First-principles data

compound  space group  system  theory  remark  result
gaseous PO(OMe)  -  name: methoxooxophosphorus  binary-encounter-Bethe (BEB) theory on G0W0 levels//ωB97X-D3(BJ)  not checked against measurements  total electron ionization cross section at 12 eV 0.0867 Å²; total electron ionization cross section at 15 eV 0.801 Å²; total electron ionization cross section at 20 eV 2.59 Å²; total electron ionization cross section at 30 eV 5.49 Å²; total electron ionization cross section at 50 eV 8.16 Å²; total electron ionization cross section at 70 eV 8.92 Å²
wet-etch step in which aqueous F⁻ breaks the Sn-N bond of SnF₃-NHSn(OH)₃ (a surface cluster model of surface-oxidized tin nitride)  -  3 further explicit waters, etchant at 1 mol/L, a path on which the metal first binds the new group  LC-ωPBE-D3(BJ)/SMD//B3LYP-D4  this method missed its lab check; a lower path may exist; the metal has fewer neighbors than in many solids, so may react far more easily than its film; the metal may hold too few waters; ωB97M-V's barriers on metals are below measured ones; forms with a further bridge, which can be much lower, were left out  Gibbs free energy barrier at 25 °C (largest rise from the reactants or any preceding minimum) 114.3 kJ/mol; log10 of the per-bond transition state theory rate in s⁻¹ at 25 °C in 1 M etchant -7.2
clean monoclinic HfO₂(001) slab  -  N atom (bonded to 2 C and Si, and to Hf of the surface) of intact adsorbed SiMe2(NMe2)2, coverage 0.95 per nm²  PBEsol ΔSCF on r2SCAN+rVV10 geometries  its lab check passed, but had no case like this; the surface is metastable, as it has a lower form; a bond of the surface opens  N 1s core-level binding energy (CLBE, from the surface's pre-adsorption vacuum level, aligned to one measured peak) 405.07 eV
rutile GeO2  P42/mnm  Mn on Ge's site, charge -1, spin 2, about D2h symmetry, nucleus: Ge with 6 O at 1.85 to 1.93 Å, 2.86 Å from the atom with the most spin, mean of 2 alike  DD-PBE0 on HSE06 geometries  the isotropic part lacks core polarization  ⁷³Ge Fermi contact hyperfine interaction -3.91 MHz; anisotropic ⁷³Ge hyperfine coupling constant b (A∥ = a + 2b) -0.17 MHz
a-GaZnO (Ga:Zn = 2:1)  -  Ga atom (bonded to 4 O at 1.82 to 1.86 Å) (the 4th highest in coupling of 4 such), defect-free, quenched sample 8  DFT (r2SCAN)  such values missed their lab check; a learned potential made the glass  ⁷¹Ga quadrupole coupling constant (C_Q) -14.6 MHz; asymmetry parameter of the nuclear quadrupole interaction 0.59
reaction Ni(CH2CHCH2)2* + H* → Ni(CH2CHCH2)* + CH3CHCH2* on Ni-terminated δ-Ni2Si(100) (axes b < a < c) precovered with 7.6 H per nm²  -  1.05 nm² cell  optB88-vdW//rev-vdW-DF2  the same calculation in rev-vdW-DF2 missed its lab check on clean surfaces' barriers; the layer rearranges into a higher form than its reference, and a lower one may exist; it binds differently on the clean surface  TS energy shift, covered minus clean surface, gas-referenced 0.58 eV
I adsorbed on clean Ru(0001), coverage 11.9 nm⁻²  -  reaction HI(g) → I(surface) + 1/2 H2(g), 0.76 nm² cell  RPBE//r2SCAN+rVV10  r2SCAN+rVV10 missed its lab check; a rebuilt layer, which a real surface needn't reach  mean reaction energy between zero coverage and this coverage -0.47 eV
shorted MFM stack of RuAl(110)/o-Hf₀.₅Zr₀.₅O₂(001) (Pca21)/RuAl(110)  -  8 cation planes thick, ordered alloy, CsCl-type RuAl strained to fit the film, abrupt single-domain model, polarization counted from cubic fluorite, with 1/2 N added for each outermost cation at its top interface, at the bottom electrode  PBEsol with a finer k-mesh on r2SCAN+rVV10 geometries  the same calculation in r2SCAN+rVV10 missed its lab check; includes any change in the interface's bonding  n-type SBH difference between polarization states (away from minus toward the electrode) -0.09 eV
clean β-Ga₂O₃(010)  -  ordered monolayer of the thiol C12H26S (R-SH → RS* + H*, R = dodecyl, H* on a surface anion)  BEEF-vdW on rev-vdW-DF2 geometries  not checked against measurements; the uncoated surface has a lower, rebuilt form; a small difference, which magnifies errors; at one density or more, includes a rearrangement of the surface  reaction energy ΔEr per molecule inserted into the monolayer (from 2.91 to 4.37 molecules/nm², negative if downhill) -1.7 eV
gaseous nBu  -  name: butyl radical  binary-encounter-Bethe (BEB) theory on G0W0 levels//ωB97X-D3(BJ)  not checked against measurements  total electron ionization cross section at 10 eV 0.153 Å²; total electron ionization cross section at 12 eV 0.347 Å²; total electron ionization cross section at 15 eV 1.43 Å²; total electron ionization cross section at 20 eV 4.10 Å²; total electron ionization cross section at 30 eV 8.09 Å²; total electron ionization cross section at 50 eV 11.3 Å²
alpha-phase Al₂O₃ with a clean exposed (11̄02) plane  -  ordered monolayer of the carboxylic acid C19H38O2 (R-COOH → RCOO* + H*, R = octadecyl, H* on a surface anion), 4.11 molecules per nm², 1 per cell  BEEF-vdW on rev-vdW-DF2 geometries  this kind of calculation missed its lab check; such changes were mostly too negative  surface-dipole contribution to the work function change on coating (vacuum-level step, no band bending) -1.29 eV
o-Hf₀.₅Zr₀.₅O₂(100) on a-SiO₂  -  O atom (bonded to 2 Hf at 2.12 to 2.19 Å and 2 Zr at 2.14 to 2.29 Å; 2.4 Å from the defect's centre; 5.1 Å into the orthorhombic Hf0.5Zr0.5O2 from the interface) at an O vacancy (charge 0; 5.9 Å into the orthorhombic Hf0.5Zr0.5O2 from the interface) in a stack  PBEsol ΔSCF on HSE06 geometries  atoms' shifts narrowly missed their lab check; one small model of the interface; the alloy is an ordered stand-in  O 1s binding energy shift with respect to the same atom without the defect 0.05 eV; initial-state O 1s binding energy shift relative to the same atom in the defect-free structure 0.14 eV; final-state relaxation contribution to the O 1s BE shift vs. the same atom with no defect -0.09 eV
interstitial-type O defect near the boundary of non-crystalline Al₂O₃ on non-crystalline InGa₃Zn₂O₈  -  2.2 Å into the amorphous InGa3Zn2O8 from interface 1, bonded to 1 Al + 1 In + 1 Zn at charge +2, bonded to 2 Al + 1 Ga + 1 Zn at charge -2  hybrid DFT (HSE06)  one site in one model; the glass itself may hold the carrier; includes a wider rearrangement of the stack; the defect moves or rebonds away from this site; not converged with the cell's size; its depth differs with its charge; this method missed its lab check  0/-2 trap level above the valence band edge of amorphous InGa₃Zn₂O₈ 2.07 eV; E_CBM(a-InGa₃Zn₂O₈) − ε(0/-2) 0.79 eV; 0/-2 trap level above the valence band edge of amorphous Al₂O₃ 1.82 eV; E_CBM(a-Al₂O₃) − ε(0/-2) 3.62 eV
bixbyite In2O3  Ia-3  Al on In's site next to Mo on In's site, charge +3, C1 symmetry, local vibrational mode: the 3rd highest of 3 found about its light atoms, mostly of atoms other than the defect's Al, in a phonon gap  DFT (r2SCAN)  the structure may be metastable in r2SCAN; further local modes may be missing; may lie within the host's longitudinal optical band  KE(defect Al)/KE(mode) 0.04
the aqueous cleavage of the Si-P bond of SiH2(OH)-PH2 (a cluster model of phosphorus-doped silicon) by OH⁻ with N(CH3)4⁺  -  3 further explicit waters, etchant at 1 mol/L, its parts already together, associative path  ωB97M-V/C-PCM//B3LYP-D4  this method missed its lab check; in ωB97M-V/SMD it lies below a neighboring minimum, so is no barrier from that side  Gibbs free energy change ΔG on going from the separated reactants to the second TS (Si–P scission) at 25 °C -19.4 kJ/mol
gaseous PO(OH)2  -  name: dihydroxooxophosphorus  binary-encounter-Bethe (BEB) theory on G0W0 levels//ωB97X-D3(BJ)  not checked against measurements  electron energy at the ionization cross section maximum 90 eV
Ir(CH₂CHCH₂)(CO)₃* dissociation into Ir(CH₂CHCH₂)(CO)₂* and CO* on Ir(111) with 3.1 preadsorbed CH₂CHCH₂ per nm²  -  1.61 nm² cell  RPBE//rev-vdW-DF2  the clean surface's value is doubtful; it binds differently on the clean surface  TS energy shift, covered minus clean surface, gas-referenced 2.45 eV
amorphous SiO2 on monolayer MoS2  -  Si atom (bonded to 3 O at 1.61 to 1.66 Å and 1 Si at 2.35 Å; 1.3 Å from the defect's centre; 2.0 Å into the amorphous SiO2 from the interface) at an O vacancy (charge 0; 1.8 Å into the amorphous SiO2 from the interface) in a stack  HSE06 ΔSCF on HSE06+D3(BJ) geometries  atoms' shifts narrowly missed their lab check; one small model of the interface; the frozen core made Si's shifts 12% too large in test molecules  Si 2p chemical shift from the average binding energy in the bulk-like region of the amorphous SiO₂ in the absence of the defect -1.20 eV
Al(111) (clean surface)  -  ordered monolayer of the phosphonic acid C7H9O3P (R-PO(OH)2 → RPO3H* + ½ H2, R = benzyl), 3.63 molecules per nm², 1 per cell  optB88-vdW on rev-vdW-DF2 geometries  not checked against measurements; a thicker slab binds a little more weakly  SAM formation energy per molecule vs the unfunctionalized surface and gas-phase precursor (negative if exothermic) -3.15 eV
Co(tmeda)Cl2 adsorbed on Co/Si-terminated CoSi(100) precovered with 6.4 Cl per nm²  -  1.56 nm² cell, tmeda: tetramethylethylenediamine  rev-vdW-DF2  this method missed its lab check on clean surfaces  adsorption energy E_ads (negative = bound) -1.25 eV
amorphous SiO2 with 4.1 OH per nm²  -  Cl atom (in Cl2Mo; bonded to Mo; Cl-Mo 2.27 Å) of the adsorbed product of the step O-H* + (O)2MoCl3* → (O)3MoCl2* + HCl (earlier: MoCl5 binds at O-H and loses Cl as HCl, then the grafted group loses Cl as HCl to another O-H), coverage 0.69 per nm²  r2SCAN ΔSCF on r2SCAN+rVV10 geometries  not checked against measurements; one small patch, and a learned potential made the glass; the surface is metastable, as it has a lower form; the product may have lower forms  Cl 2p3/2 binding energy shift relative to Cl bonded to H in gas-phase HCl -2.61 eV; initial-state contribution to the Cl 2p3/2 core-level shift relative to Cl bonded to H in gas-phase HCl -0.11 eV; final-state effect on the Cl 2p3/2 core-electron binding energy shift from Cl bonded to H in gaseous HCl -2.50 eV
gallium antimonide  -  Si–vacancy complex (Si_{Sb}–Vac_{Sb}), charge +2, Cs symmetry, local vibrational mode: the highest of 3, mainly a stretch of Ga-Si  HSE06 at r2SCAN's lattice  -  harmonic wavenumber for a supercell of 64 lattice sites with single-k-point sampling 387 cm^-1
Ti single atom + V_S(top) + V_S(bottom), nearest pair, in free-standing 1T-ZrS₂ monolayer  -  -  HSE06+rVV10 on r2SCAN+rVV10 geometries  the same calculation in r2SCAN+rVV10 missed its lab check; includes a lasting relaxation of the sheet; the empty opening is metastable  energy change from an adatom on the pristine sheet to the transition state for crossing the sheet 0.97 eV
initially bare hexagonal La2O3(0001), after adsorbing 5.8 HF per nm²  -  removal of one surface atom as H2O(g), 1.20 nm² cell  rev-vdW-DF2//r2SCAN+rVV10  not checked against measurements; a rebuilt layer, which a real surface needn't reach; an upper bound  minimum removal energy over the sites sampled, any ligands coming from the surface 2.23 eV
a-In–Ga–Zn–O with cation ratio In:Ga:Zn = 2:1:3  -  In atom (bonded to 6 O; 3.91 Å from the defect) at an O vacancy holding two H (charge +2; as one H on metal and a hydroxyl; the missing O was bonded to 2 In and 2 Zn; nearest metals In at 2.1 Å, In at 2.2 Å, Zn at 2.6 Å, Zn at 3.1 Å and Zn at 3.2 Å)  HSE06 on r2SCAN geometries  such values missed their lab check, which had only other elements; a learned potential made the glass  indium-115 quadrupolar coupling C_Q -224 MHz
wurtzite GaN  P63mc  P on N's site next to a vacancy of Ga, net spin 0 μB at charge -1 and 1 μB at charge -2  DFT (r2SCAN)  the same atoms are lower as another defect; such barriers missed their lab check, and real ones can be far lower  classical electron capture barrier at charge -1 from the configuration coordinate diagram 0.04 eV; classical hole capture barrier at charge -2 from the configuration coordinate diagram 1.94 eV
Ge(111) terminated with one H per outermost Ge atom  -  etch step (*Ge)GeI3 → *GeI + GeI2(g) (GeI2 leaving; once the site has reacted with 2 HI), 1.25 nm² cell  transition-state theory on HSE06-D3(BJ)//r2SCAN+rVV10  r2SCAN+rVV10 missed its lab check on barriers; the products lie above the transition state; the saddle may be that of another motion  log10 of the rate constant for crossing the barrier (in s⁻¹) at 25 °C 1.8; log10 of the rate constant for crossing the barrier (in s⁻¹) at 250 °C 6.6; log10 of the rate constant for crossing the barrier (in s⁻¹) at 600 °C 9.1
PbZrO3  Pbam  Co on Zr's site  r2SCAN with HSE06 band edges  a further charge may be stable; this method missed its lab check  most positive thermodynamically stable charge state 7 e; lower end of the stable charge-state range -5 e
cubic Al₄Sb₃As  P4̄3m  interstitial Si (Siᵢ), an ordered alloy  r2SCAN+rVV10  -  silicon Bader net charge at a total defect charge of +2 0.10 e; silicon Bader net charge at a total defect charge of 0 -0.91 e
a-In–Ga–Zn–O with cation ratio In:Ga:Zn = 1:4:1  -  O atom (bonded to 3 Ga; 2.63 Å from the defect) at an O vacancy (charge 0; the missing O was bonded to 3 Ga; nearest metals Ga at 1.4 Å, Ga at 1.7 Å, Ga at 2.0 Å, Ga at 3.3 Å and Ga at 3.7 Å)  DFT (r2SCAN)  not checked against measurements; a learned potential made the glass; includes a lasting rearrangement of the glass; with the core hole its sign may differ  initial-state O 1s core-level shift (CLS) from the mean O binding energy in the defect-free film 0.07 eV; initial-state contribution to the O 1s binding energy shift, referenced to the same atom with no defect present 0.57 eV
reaction MoCp2Cl2* → MoCp2Cl* + Cl* on Mo(110) precovered with 14.3 Zn per nm²  -  1.75 nm² cell  rev-vdW-DF2  this method missed its lab check on clean surfaces' barriers  intrinsic activation energy of the surface step, from the adsorbed reactant 0.15 eV; ETS − E(gas-phase reactant) -1.07 eV
a-In–Ga–Zn–O with cation ratio In:Ga:Zn = 3:1:1  -  O atom (bonded to 2 In, 1 Ga and 1 Zn; 3.50 Å from the defect) at interstitial H (charge +1; as a hydroxyl; nearest metals Ga at 2.4 Å, In at 2.6 Å, Ga at 2.6 Å, In at 2.9 Å and In at 2.9 Å)  DFT (r2SCAN)  not checked against measurements; a learned potential made the glass; without the cell's charged background, about 0.2 eV higher per unit of positive charge; with the core hole its sign may differ  initial-state O 1s core-level shift (CLS) from the mean O binding energy in the defect-free film -0.26 eV; initial-state contribution to the O 1s binding energy shift, referenced to the same atom with no defect present 0.07 eV